{"compound": "Mn2SiO6", "space_group": "C2/m, no. 12", "method": "r2SCAN+U", "largest atomic moment [μB]": 2.59, "magnetisation [T]": 0.00, "lead of parallel spins over the best other order [meV per magnetic atom]": -4}
{"compound": "CuGe2O5", "space_group": "P2/m, no. 10", "method": "DFT-r2SCAN", "largest atomic moment [μB]": 0.64, "magnetisation [T]": 0.00, "lead of parallel spins over the best other order [meV per magnetic atom]": -6}
{"compound": "RuMg3O5", "space_group": "Pmma, no. 51", "method": "DFT-r2SCAN", "remark": "the magnetic order is undecided", "largest atomic moment [μB]": 1.16, "magnetisation [T]": 0.00}
{"compound": "FePbCs2I5F", "space_group": "Cm, no. 8", "method": "r2SCAN+U", "largest atomic moment [μB]": 3.26, "magnetisation [T]": 0.00, "lead of parallel spins over the best other order [meV per magnetic atom]": -3.6}